Compound & Space group & Case & Theory & Remark & Result & observed \\
\hline
zinc-blende GaP & F-43m & (110) surface, 3.9 Å film & HSE06@PBE & - & calculated Eg 2.6 eV & bulk GaP (F-43m): band gap 2.24 eV (300 K) \\
galena (lead(II) sulfide) & - & (001) slab, film 11.8 angstroms in thickness & TPSS & - & valence band maximum below the vacuum level 4.4 eV & PbS (Fm-3m): ionisation energy 5 eV (photoemission threshold) \\
Si3GeO8 & C2/m & - & PBE0 & - & calculated Eg 6.2 eV & - \\
Li2VO3(010) & Cc, No. 9 & film 4.2 angstroms in thickness & PBE & - & average nearest-neighbor distance ⟨dNN⟩ 1.790 angstrom; slab thickness d between the centres of the outermost atoms 4.035 angstrom; shortest interatomic distance 1.713 angstrom & - \\
Ba2TiNbO6 & P4/mmm & neutral O vacancy (next to 2 Nb), 30-atom cell, from the pure elements & revPBE & doubtful: it includes the strain energy of another functional's geometry & formation energy 6.2 eV & - \\
B2NP(11-20) & R3m, No. 160 & film 8.7 angstroms in thickness & LDA & - & E_vac − E_CBM 4.9 eV & - \\
chalcopyrite CdGeAs2 & I-42d & (110) surface, 8.4 Å film & SevenNet-l3i5 (machine-learned potential) & - & surface energy σ 0.4 J m-2 & - \\
KTiPBr & R3m & (11-20) surface, 7.5 Å film & PET-OMat-S (machine-learned potential) & doubtful: the cells may differ in a second way, such as a distortion that only some of them made, so their differences needn't come from the stated change & surface energy σ 0.0 J m-2 & - \\
L12-ordered AgAu3 & - & palladium substitutional on silver, sublattice concentration 1/8 & r2SCAN & - & ΔE_sub -0.1 eV & - \\
Hg5SSe4 & R3m & (11-20) surface, 8.6 Å film & r2SCAN & - & E_vac − E_CBM 4.7 eV & - \\
PbMgSSe(11-20) & R3m, No. 160 & film 4.0 angstroms in thickness & HSE06@PBE & - & valence band maximum below the vacuum level 5.9 eV & - \\
Zn2InAl3O8 & Cm, No. 8 & gold substitutional on zinc (site 2 of 2), sublattice concentration 1/4 & PBE & - & lattice constant a 17.47 angstrom; unit cell dimension b 3.192 angstrom; c 5.547 angstrom; mean distance between the dopant and its 4 nearest neighbours 2.222 angstrom; volume change per atom 2.032 % & - \\